- ScSeS(100) (space group P21, No. 4), 11.0 Å film: WC (remark: doubtful: it includes the strain energy of another functional's geometry) surface energy 0.70 J/m2
- Ra2GeO4 (space group I4/mmm), (001) surface, 6.7 Å film: DFT-PBEsol surface energy 0.25 J/m2